Simulation summary

SrCu4As2(11-20) (R-3m) was studied in DFT-PBEsol, where its surface energy per unit area equals 0.92 J m-2. Hf4BN3 (R-3m) was studied in DFT-r2SCAN, where its bulk elastic modulus equals 244 GPa. Within DFT-r2SCAN, PaMnGe(100) (C2/m) (ISPIN = 1) is found to have a surface energy per unit area of 1.00 J m-2. Within DFT-r2SCAN, Pd2Pt3 (I4/mmm) is found to have a cell volume per atom of 15.1 A^3/atom.